Relaxed structures from a DFT study of Al on Cd's site at the Cd core of the Frank partial of interstitial type in CdTe (F-43m)

They can include metastable forms and reference structures, such as a clean host or a free molecule. Learned potentials proposed many of the starting structures, and made any amorphous part.

The defect in the dipole's cell (AlCd311Te312, charge +2, net moment 1 μB), relaxed in r2SCAN:
624
Lattice="24.1519 -24.6526 0.0031 23.9229 24.6526 -0.1369 0 0 18.5481" pbc="T T T"
Cd 38.951 -4.862 -0.07
Te 39.178 -2.029 -0.07
Te 25.307 3.316 -0.05
Te 33.555 3.347 -0.078
Cd 28.021 4.242 -0.057
Cd 35.89 5.035 -0.087
Te 19.859 7.142 -0.055
Te 28.037 7.094 -0.085
Cd 22.582 8.014 -0.07
Cd 30.704 8.12 -0.107
Te 22.672 10.868 -0.085
Cd 25.367 11.792 -0.103
Cd 17.413 12.175 -0.069
Te 17.39 15.012 -0.091
Cd 20.134 15.721 -0.097
Te 27.93 -15.608 -0.033
Cd 30.62 -14.753 -0.027
Te 14.69 -12.537 -0.002
Te 30.636 -11.932 -0.031
Cd 33.404 -11.332 -0.031
Cd 25.305 -10.847 -0.035
Te 33.375 -8.47 -0.031
Te 17.363 -8.417 -0.015
Cd 12.056 -8.165 0.016
Te 25.345 -8.006 -0.035
Cd 36.149 -7.933 -0.027
Cd 19.938 -7.165 -0.027
Cd 28.045 -7.103 -0.034
Te 12.223 -5.34 0.044
Cd 6.773 -5.111 0.008
Te 36.127 -5.03 -0.002
Te 19.968 -4.303 -0.024
Te 28.118 -4.249 -0.033
Cd 30.853 -3.426 -0.022
Cd 22.64 -3.304 -0.028
Te 6.711 -2.29 -0.004
Te 30.913 -0.533 -0.031
Te 22.625 -0.446 -0.034
Cd 17.048 0.309 -0.031
Cd 33.606 0.434 0.016
Cd 25.342 0.465 -0.022
Te 17.01 3.327 0.021
Cd 19.735 4.256 -0.031
Te 11.852 8.564 0.025
Cd 14.69 8.775 -0.023
Te 14.632 11.652 -0.032
Cd 11.818 5.804 0.294
Cd 37.758 1.968 1.301
Te 8.084 1.554 2.003
Te 42.975 -2.282 2.125
Al 40.53 -1.318 2.075
Cd 13.665 -1.038 2.09
Cd 45.51 2.406 2.115
Cd 40.002 5.807 2.145
Cd 34.563 8.68 2.141
Te 40.244 -5.867 2.22
Cd 42.962 -5.153 2.187
Te 16.006 -4.687 2.231
Cd 8.061 -1.244 2.221
Te 40.484 1.287 2.173
Cd 5.387 2.399 2.175
Te 12.856 4.12 2.236
Cd 32.121 4.299 2.246
Te 37.44 4.555 2.228
Te 23.955 7.081 2.248
Te 32.103 7.189 2.203
Cd 26.656 8.021 2.234
Te 26.727 10.869 2.215
Te 34.692 11.52 2.172
Cd 21.369 11.864 2.235
Cd 29.391 11.896 2.199
Te 21.411 14.707 2.216
Te 29.458 14.747 2.187
Cd 24.108 15.597 2.198
Cd 16.078 15.952 2.237
Cd 32.046 15.957 2.189
Te 24.108 18.433 2.177
Cd 26.766 19.414 2.176
Cd 24.122 23.238 2.156
Te 24.209 -23.249 2.262
Te 21.387 -19.443 2.283
Te 29.202 -19.443 2.266
Cd 24.02 -18.418 2.281
Te 16.024 -16.052 2.302
Te 31.922 -15.741 2.281
Te 23.96 -15.597 2.285
Cd 18.63 -14.892 2.292
Cd 26.62 -14.632 2.28
Te 34.681 -12.338 2.316
Te 18.663 -12.067 2.297
Cd 13.292 -11.758 2.319
Te 26.632 -11.803 2.286
Cd 21.276 -10.921 2.287
Cd 29.331 -10.937 2.287
Te 37.414 -9.026 2.302
Te 21.319 -8.077 2.288
Te 29.358 -8.099 2.287
Cd 15.946 -7.544 2.272
Cd 32.101 -7.378 2.284
Cd 23.988 -7.076 2.287
Te 8.226 -5.867 2.304
Te 32.133 -4.506 2.297
Te 24.04 -4.226 2.282
Cd 34.911 -3.889 2.349
Cd 18.558 -3.399 2.294
Cd 26.741 -3.308 2.288
Te 2.824 -2.401 2.314
Te 18.502 -0.513 2.293
Te 26.784 -0.453 2.283
Cd 29.512 0.443 2.301
Cd 21.201 0.473 2.277
Te 21.159 3.335 2.284
Te 29.44 3.304 2.258
Cd 23.892 4.23 2.27
Cd 15.645 4.591 2.265
Cd 7.697 6.102 2.272
Te 15.836 7.514 2.281
Cd 18.588 8.221 2.266
Te 18.639 11.085 2.258
Cd 13.33 12.745 2.282
Te 13.43 -8.922 2.352
Cd 10.804 -4.609 2.362
Te 34.785 -0.937 2.353
Cd 10.534 9.485 2.375
Te 10.871 -1.771 2.46
Cd 37.041 0.054 3.777
Te 39.133 -2.014 4.188
Cd 11.778 5.483 4.444
Te 22.808 22.241 4.447
Cd 25.516 -22.231 4.538
Cd 38.932 -4.843 4.496
Cd 44.349 -1.402 4.489
Te 4.007 1.444 4.471
Te 44.327 1.395 4.464
Cd 8.979 2.364 4.532
Te 41.393 5.031 4.462
Te 28.045 7.092 4.547
Te 35.96 7.921 4.469
Cd 30.714 8.12 4.522
Cd 38.492 9.28 4.484
Te 22.679 10.866 4.549
Te 30.764 10.986 4.515
Cd 25.372 11.798 4.533
Cd 33.307 12.309 4.503
Te 25.43 14.643 4.515
Cd 28.093 15.64 4.504
Cd 20.114 15.714 4.521
Te 20.12 18.548 4.494
Te 28.109 18.481 4.483
Cd 22.821 19.406 4.495
Te 25.303 -19.409 4.592
Cd 20.081 -18.532 4.613
Cd 27.943 -18.433 4.586
Te 20.007 -15.725 4.614
Te 27.927 -15.612 4.593
Cd 22.638 -14.656 4.608
Cd 30.612 -14.749 4.582
Te 14.697 -12.541 4.629
Te 30.639 -11.926 4.604
Te 22.635 -11.826 4.61
Cd 33.398 -11.286 4.633
Cd 17.251 -11.237 4.604
Cd 25.305 -10.848 4.608
Te 9.511 -9.502 4.644
Te 17.342 -8.392 4.591
Te 33.377 -8.434 4.613
Te 25.347 -8.007 4.608
Cd 36.15 -7.891 4.628
Cd 19.932 -7.179 4.604
Cd 28.046 -7.105 4.611
Cd 6.8 -5.073 4.598
Te 19.974 -4.318 4.593
Te 28.111 -4.252 4.611
Cd 14.692 -3.944 4.625
Cd 30.843 -3.419 4.615
Cd 22.643 -3.307 4.594
Te 6.824 -2.243 4.563
Cd 4.144 -1.375 4.601
Te 22.628 -0.451 4.585
Cd 17.099 0.406 4.62
Cd 25.342 0.463 4.586
Cd 41.688 2.25 4.597
Te 25.308 3.314 4.585
Te 33.55 3.329 4.558
Te 16.965 3.365 4.583
Cd 28.021 4.239 4.573
Cd 19.719 4.253 4.594
Cd 35.842 5.086 4.557
Te 8.972 5.17 4.595
Te 19.859 7.139 4.584
Cd 22.583 8.011 4.569
Te 11.838 8.329 4.627
Cd 14.644 8.744 4.582
Te 14.598 11.618 4.595
Cd 17.379 12.163 4.578
Te 17.37 15.006 4.574
Cd 12.034 -8.13 4.674
Te 12.141 -5.296 4.748
Te 36.114 -4.983 4.695
Te 14.584 -1.086 4.677
Te 30.872 -0.531 4.655
Cd 33.586 0.375 4.701
Te 11.72 1.761 4.935
Cd 11.554 -1.098 5.084
Cd 37.683 1.949 5.542
Cd 40.466 -1.342 6.644
Cd 24.124 23.235 6.747
Cd 42.977 -5.174 6.827
Te 43.054 -2.354 6.785
Te 7.677 1.397 6.792
Te 40.23 1.407 6.812
Cd 45.597 2.391 6.78
Te 37.384 4.43 6.819
Cd 39.922 5.747 6.757
Te 32.098 7.193 6.843
Cd 34.572 8.663 6.816
Te 34.696 11.502 6.823
Cd 29.39 11.894 6.832
Te 21.409 14.706 6.834
Te 29.449 14.745 6.824
Cd 24.106 15.598 6.83
Cd 32.03 15.967 6.813
Te 24.121 18.436 6.806
Cd 26.783 19.419 6.797
Te 24.299 -23.244 6.884
Te 21.401 -19.456 6.924
Te 29.205 -19.397 6.916
Cd 24.025 -18.419 6.911
Te 16 -16.095 6.933
Te 31.907 -15.702 6.911
Te 23.975 -15.597 6.921
Cd 18.594 -14.901 6.922
Cd 26.637 -14.633 6.917
Te 34.693 -12.382 6.925
Te 18.64 -12.07 6.925
Te 26.646 -11.8 6.922
Cd 21.256 -10.931 6.926
Cd 29.344 -10.92 6.922
Te 37.423 -9.04 6.921
Te 21.302 -8.084 6.926
Te 29.392 -8.076 6.925
Cd 15.975 -7.611 6.94
Cd 32.138 -7.315 6.932
Cd 23.97 -7.082 6.921
Te 8.165 -5.857 6.945
Te 40.206 -5.75 6.86
Te 16.093 -4.76 6.927
Te 32.196 -4.433 6.928
Te 24.014 -4.232 6.921
Cd 18.605 -3.387 6.913
Cd 26.716 -3.319 6.921
Te 2.842 -2.394 6.894
Cd 8.075 -1.417 6.948
Te 18.546 -0.507 6.915
Te 26.718 -0.463 6.924
Cd 29.423 0.445 6.934
Cd 21.232 0.477 6.905
Cd 5.074 2.446 6.871
Te 21.152 3.339 6.912
Te 29.425 3.305 6.896
Cd 23.886 4.228 6.901
Cd 32.107 4.308 6.851
Cd 7.714 6.157 6.902
Te 23.961 7.08 6.884
Te 15.81 7.5 6.914
Cd 26.662 8.019 6.864
Cd 18.582 8.213 6.902
Cd 10.538 9.421 6.917
Te 26.726 10.867 6.85
Te 18.635 11.074 6.89
Cd 21.368 11.862 6.862
Cd 13.337 12.737 6.916
Cd 16.07 16.064 6.875
Cd 13.299 -11.786 6.954
Te 13.444 -8.953 6.969
Cd 34.944 -3.634 7.012
Cd 15.904 4.543 6.973
Cd 10.696 -4.53 7.078
Te 35.128 -0.684 7.065
Te 12.977 4.73 7.098
Te 10.747 -1.761 7.597
Te 12.018 2.146 7.642
Te 14.534 -0.917 8.816
Cd 9.217 2.524 8.798
Te 39.04 -1.991 9.037
Cd 44.392 -1.413 9.088
Cd 33.44 0.419 9.099
Te 44.272 1.391 9.059
Cd 41.633 2.323 9.072
Cd 35.852 4.967 9.145
Te 41.372 5.093 9.089
Te 35.984 7.833 9.115
Cd 38.496 9.25 9.129
Cd 33.29 12.334 9.126
Te 25.417 14.636 9.15
Cd 28.08 15.63 9.141
Te 20.143 18.521 9.126
Te 28.075 18.467 9.129
Cd 22.828 19.421 9.12
Te 22.864 22.253 9.078
Cd 25.466 -22.229 9.249
Te 25.288 -19.409 9.235
Cd 20.079 -18.518 9.235
Cd 27.928 -18.432 9.237
Te 19.999 -15.712 9.239
Te 27.925 -15.614 9.241
Cd 30.615 -14.761 9.247
Cd 22.635 -14.66 9.236
Te 30.628 -11.941 9.243
Te 22.632 -11.83 9.24
Cd 33.395 -11.348 9.244
Cd 25.301 -10.853 9.236
Te 33.356 -8.486 9.24
Te 25.336 -8.013 9.237
Cd 36.13 -7.965 9.242
Cd 19.934 -7.17 9.247
Cd 28.035 -7.116 9.235
Cd 38.875 -4.812 9.203
Te 19.964 -4.309 9.25
Te 28.094 -4.263 9.239
Cd 14.665 -3.761 9.153
Cd 30.826 -3.451 9.233
Cd 22.635 -3.31 9.245
Cd 4.045 -1.396 9.244
Te 22.61 -0.452 9.24
Cd 17.05 0.307 9.242
Cd 25.322 0.464 9.248
Te 3.939 1.424 9.224
Te 25.3 3.315 9.225
Te 33.494 3.334 9.197
Cd 28.012 4.243 9.21
Cd 19.737 4.253 9.242
Te 9.051 5.264 9.211
Te 19.861 7.139 9.219
Te 28.036 7.095 9.188
Cd 22.583 8.012 9.2
Cd 30.704 8.12 9.158
Cd 14.691 8.773 9.246
Te 22.672 10.866 9.182
Te 30.759 10.988 9.151
Te 14.631 11.65 9.229
Cd 25.366 11.792 9.168
Cd 17.407 12.194 9.204
Te 17.381 15.033 9.178
Cd 20.136 15.697 9.16
Te 14.692 -12.563 9.276
Cd 17.252 -11.271 9.257
Te 9.505 -9.485 9.265
Te 17.36 -8.426 9.26
Cd 12.056 -8.168 9.289
Te 12.223 -5.343 9.319
Cd 6.769 -5.109 9.279
Te 36.067 -5.064 9.251
Te 6.704 -2.289 9.263
Te 30.802 -0.557 9.266
Te 17.011 3.325 9.295
Te 11.853 8.565 9.297
Cd 36.9 -0.198 9.567
Cd 11.819 5.805 9.567
Te 8.081 1.552 11.275
Te 43.134 -2.381 11.412
Cd 40.523 -1.44 11.387
Cd 13.661 -1.038 11.362
Te 40.477 1.353 11.445
Cd 5.383 2.391 11.445
Cd 45.487 2.392 11.394
Cd 39.964 5.732 11.439
Cd 34.559 8.688 11.395
Te 34.688 11.527 11.438
Te 24.104 18.432 11.444
Cd 26.76 19.413 11.447
Cd 24.124 23.224 11.413
Te 24.192 -23.26 11.535
Cd 15.946 -7.546 11.545
Te 40.243 -5.802 11.476
Cd 43.012 -5.192 11.459
Te 16.006 -4.69 11.506
Cd 8.052 -1.247 11.493
Te 29.421 3.313 11.539
Te 12.856 4.119 11.508
Cd 23.891 4.231 11.547
Cd 32.096 4.319 11.516
Te 37.376 4.494 11.478
Cd 15.644 4.59 11.538
Te 5.048 5.203 11.536
Cd 7.695 6.096 11.545
Te 23.953 7.083 11.523
Te 32.096 7.202 11.479
Cd 26.655 8.023 11.507
Cd 18.586 8.222 11.536
Te 26.724 10.872 11.488
Te 18.637 11.085 11.524
Cd 21.371 11.856 11.505
Cd 29.389 11.898 11.47
Cd 13.336 12.728 11.549
Te 21.41 14.697 11.483
Te 29.453 14.75 11.459
Cd 24.104 15.597 11.469
Cd 16.082 16.018 11.501
Cd 32.043 15.958 11.455
Te 21.38 -19.452 11.555
Cd 24.012 -18.428 11.554
Te 16.009 -16.106 11.585
Te 31.92 -15.747 11.554
Te 23.954 -15.605 11.557
Cd 18.603 -14.914 11.566
Cd 26.613 -14.64 11.554
Te 34.682 -12.346 11.588
Te 18.655 -12.084 11.572
Cd 13.294 -11.762 11.588
Te 26.623 -11.811 11.559
Cd 21.266 -10.932 11.56
Cd 29.322 -10.948 11.561
Te 37.426 -9.049 11.556
Te 13.431 -8.926 11.624
Te 21.312 -8.085 11.562
Te 29.344 -8.11 11.561
Cd 32.091 -7.403 11.559
Cd 23.98 -7.084 11.56
Te 8.222 -5.865 11.575
Cd 10.801 -4.607 11.633
Te 32.105 -4.526 11.563
Te 24.03 -4.233 11.558
Cd 34.886 -3.964 11.607
Cd 18.558 -3.401 11.569
Cd 26.731 -3.317 11.563
Te 2.832 -2.403 11.58
Te 34.787 -0.985 11.616
Te 18.5 -0.514 11.569
Te 26.742 -0.461 11.565
Cd 21.198 0.472 11.555
Cd 29.448 0.46 11.594
Te 21.158 3.334 11.56
Te 15.835 7.513 11.553
Cd 10.533 9.478 11.648
Te 10.866 -1.769 11.731
Cd 37.695 1.729 11.72
Cd 36.821 -0.331 13.624
Te 39.04 -2.093 13.721
Cd 44.422 -1.422 13.72
Te 4.007 1.438 13.744
Te 44.311 1.378 13.745
Cd 11.776 5.478 13.717
Te 22.879 22.231 13.744
Cd 25.515 -22.245 13.801
Cd 38.901 -4.903 13.797
Te 6.82 -2.245 13.838
Cd 8.976 2.36 13.804
Te 33.565 3.389 13.827
Te 41.391 5.026 13.758
Cd 35.888 5.181 13.798
Te 28.04 7.099 13.825
Cd 22.582 8.014 13.845
Te 35.945 7.993 13.753
Cd 30.708 8.127 13.799
Cd 38.505 9.292 13.759
Te 22.676 10.868 13.827
Te 30.761 10.991 13.789
Cd 25.369 11.8 13.807
Cd 17.373 12.162 13.84
Cd 33.302 12.32 13.767
Te 25.425 14.645 13.789
Te 17.365 15.005 13.826
Cd 28.09 15.642 13.778
Cd 20.12 15.676 13.804
Te 20.138 18.502 13.781
Te 28.104 18.482 13.757
Cd 22.824 19.401 13.77
Te 25.297 -19.422 13.863
Cd 20.077 -18.531 13.88
Cd 27.937 -18.446 13.858
Te 20.002 -15.725 13.885
Te 27.917 -15.625 13.866
Cd 30.602 -14.77 13.855
Cd 22.634 -14.658 13.878
Te 14.702 -12.532 13.903
Te 30.62 -11.949 13.878
Te 22.631 -11.828 13.883
Cd 33.378 -11.327 13.906
Cd 17.257 -11.233 13.878
Cd 25.3 -10.851 13.881
Te 9.507 -9.493 13.913
Te 33.348 -8.478 13.888
Te 17.344 -8.39 13.866
Cd 12.033 -8.126 13.941
Te 25.341 -8.009 13.882
Cd 36.131 -8.006 13.889
Cd 19.934 -7.178 13.88
Cd 28.04 -7.11 13.885
Cd 6.797 -5.076 13.871
Te 36.084 -5.111 13.921
Te 19.975 -4.318 13.869
Te 28.104 -4.254 13.887
Cd 14.691 -3.943 13.898
Cd 30.842 -3.454 13.892
Cd 22.643 -3.307 13.873
Cd 4.135 -1.382 13.878
Te 14.581 -1.085 13.949
Te 22.624 -0.451 13.867
Te 30.852 -0.55 13.91
Cd 17.097 0.407 13.895
Cd 25.335 0.465 13.881
Cd 33.481 0.499 13.883
Cd 41.663 2.235 13.853
Te 25.305 3.317 13.866
Te 16.964 3.366 13.858
Cd 28.015 4.248 13.86
Cd 19.717 4.254 13.868
Te 8.969 5.166 13.869
Te 19.858 7.139 13.856
Te 11.836 8.324 13.901
Cd 14.643 8.738 13.857
Te 14.594 11.609 13.871
Te 12.139 -5.293 14.019
Te 11.718 1.761 14.208
Cd 11.55 -1.099 14.356
Cd 37.75 2.029 14.736
Te 43.123 -2.373 16.033
Cd 40.532 -1.402 16.015
Cd 45.616 2.399 16.019
Cd 39.929 5.758 16.044
Te 40.231 -5.802 16.133
Cd 42.993 -5.19 16.094
Te 7.676 1.395 16.067
Te 40.214 1.362 16.101
Cd 5.073 2.442 16.143
Cd 32.119 4.31 16.149
Te 37.382 4.457 16.082
Te 32.094 7.198 16.12
Cd 26.659 8.024 16.144
Cd 34.541 8.703 16.096
Te 26.725 10.871 16.125
Te 34.684 11.536 16.098
Cd 21.366 11.861 16.144
Cd 29.39 11.896 16.109
Te 21.408 14.705 16.132
Te 29.449 14.747 16.098
Cd 24.105 15.597 16.108
Cd 16.076 16.018 16.147
Cd 32.031 15.967 16.088
Te 24.122 18.434 16.088
Cd 26.784 19.417 16.077
Cd 24.137 23.234 16.062
Te 24.311 -23.246 16.161
Te 21.404 -19.453 16.191
Te 29.202 -19.401 16.189
Cd 24.028 -18.418 16.18
Te 16.006 -16.087 16.214
Te 31.903 -15.708 16.186
Te 23.972 -15.597 16.191
Cd 18.602 -14.897 16.197
Cd 26.635 -14.636 16.191
Te 34.689 -12.392 16.201
Te 18.645 -12.067 16.201
Cd 13.296 -11.772 16.221
Te 26.64 -11.804 16.196
Cd 21.261 -10.927 16.202
Cd 29.338 -10.93 16.198
Te 37.425 -9.059 16.209
Te 13.442 -8.941 16.24
Te 21.307 -8.08 16.201
Te 29.38 -8.086 16.199
Cd 15.976 -7.605 16.214
Cd 32.126 -7.343 16.208
Cd 23.974 -7.078 16.198
Te 8.164 -5.857 16.219
Te 16.093 -4.755 16.2
Te 32.184 -4.461 16.209
Te 24.023 -4.226 16.198
Cd 34.961 -3.812 16.227
Cd 18.606 -3.384 16.188
Cd 26.725 -3.312 16.205
Te 2.853 -2.396 16.187
Cd 8.072 -1.419 16.222
Te 35.087 -0.823 16.172
Te 18.545 -0.505 16.19
Te 26.748 -0.456 16.203
Cd 21.231 0.479 16.186
Cd 29.459 0.454 16.23
Te 21.151 3.341 16.188
Te 29.439 3.311 16.173
Cd 23.884 4.232 16.181
Cd 15.902 4.543 16.248
Cd 7.712 6.151 16.176
Te 23.958 7.083 16.161
Te 15.809 7.5 16.192
Cd 18.581 8.213 16.173
Cd 10.535 9.412 16.192
Te 18.633 11.073 16.155
Cd 13.335 12.721 16.198
Cd 10.695 -4.53 16.351
Te 12.975 4.729 16.372
Te 10.745 -1.761 16.87
Te 12.016 2.144 16.915
Te 14.532 -0.914 18.09
Cd 37.078 0.046 18.132
Cd 9.216 2.524 18.072
Cd 44.383 -1.397 18.34
Te 44.31 1.401 18.318
Cd 41.67 2.286 18.341
Cd 14.665 -3.758 18.427
Te 41.382 5.056 18.366
Te 35.98 7.884 18.376
Cd 38.496 9.282 18.395
Te 30.76 10.987 18.427
Cd 33.287 12.34 18.415
Te 25.42 14.636 18.428
Cd 28.083 15.629 18.419
Te 28.079 18.466 18.407
Te 20.136 18.553 18.429
Cd 22.836 19.418 18.401
Te 22.844 22.253 18.385
Cd 25.478 -22.218 18.52
Te 25.292 -19.4 18.508
Cd 20.084 -18.527 18.506
Cd 27.933 -18.426 18.51
Te 20.004 -15.72 18.512
Cd 22.639 -14.66 18.509
Te 22.637 -11.829 18.515
Cd 17.256 -11.261 18.529
Te 9.505 -9.48 18.544
Cd 4.055 -1.394 18.534
Te 3.946 1.426 18.502
Te 9.051 5.264 18.486
